Calculated properties

| formula | system | theory | remark | binding energy (positive if bound) relative to interstitial H 7.3 Å into the bixbyite In2O3 (Fermi level at the CBM of bixbyite In2O3) [eV] |
|---|---|---|---|---|
| substitutional N at the O site with added H near the interface between amorphous Al2O3 and bixbyite In2O3(001) | 0.1 Å into the bixbyite In2O3 from interface 1 | HSE06 | one site in one model; not checked against measurements | 1.76 |